First-principles data

AuGaHg$_2$SSe$_3$ in Cm, #8 | TASK | hole conductivity effective mass (directional harmonic mean) 0.156 m_e
V4Al in Fmmm | PET-OMat-S (machine-learned potential) | bulk modulus B 155 GPa